Calculated properties

We ran r2SCAN meta-GGA on hexagonal InAlS3 [P61, hexagonal] and found that its mean atomic volume is 23.8 Å³ per atom. We ran Boltzmann equation in r²SCAN on ZrTe4 [P4/mcc] (remark: without scattering by electrons; metallic, and in good metals electrons carry most of the heat; the lattice part leaves out scattering by electrons, so may be too high) and found that its r²SCAN Wiedemann-Franz electronic thermal conductivity κ_el at room temperature is 8.10 W/m-K, its κ_ph anisotropy ratio (max/min, 300 K, r2SCAN-BTE) is 1.62, its r2SCAN BTE phonon thermal conductivity κ_ph in the direction of poorest heat conduction at room temperature is 3.29 W/m-K, its BTE-calculated mean phonon thermal conductivity κ_ph at room temperature using the r²SCAN functional is 3.97 W/m-K and its r²SCAN κ_l,avg at room temperature and grain size d = 50 nm is 1.9 W/m-K. When orthorhombic Fe10OF19 [Amm2, orthorhombic] is calculated with r²SCAN+U, the mean atomic volume is 12.1 Å³ per atom. When orthorhombic Gd2Co2Al [Immm, orthorhombic] is calculated with r2SCAN meta-GGA, the calculated bandgap energy is 0.00 eV. When hexagonal HfB2(10-12) is calculated with r2SCAN meta-GGA, the surface energy σ is 3.64 J m⁻². When tetragonal CaLa2Se4 [I-42d, tetragonal] is calculated with r²SCAN+rVV10, the lattice thermal conductivity along the a axis at room temperature from the Boltzmann transport equation with r2SCAN is 1.49 W/m-K, the lattice contribution to the thermal conductivity along b at room temperature (Boltzmann transport, r2SCAN meta-GGA) is 1.49 W/m-K, the c-axis phonon thermal conductivity κ_ph at room temperature (Boltzmann transport equation, r²SCAN meta-GGA) is 1.53 W/m-K, the phonon mean-free-path at a normalised accumulated thermal conductivity of 0.5 at room temperature (Peierls–Boltzmann equation, r²SCAN) is 12.9 nm, the isotope-pure κ_ph at room temperature, averaged over directions (BTE, r2SCAN) is 1.52 W/m-K and the 4ph scattering rate Γ_4ph normalised by the total rate for heat-carrying modes at room temperature (BTE with r2SCAN force constants) is 9.0 %. We ran r²SCAN+rVV10 on hexagonal Hf5Sn3 [P63/mcm, hexagonal] and found that its heat of formation is -0.47 eV/atom. We ran r2SCAN meta-GGA on hexagonal LiSmSn [P63mc, hexagonal] and found that its heat of formation is -0.77 eV/atom.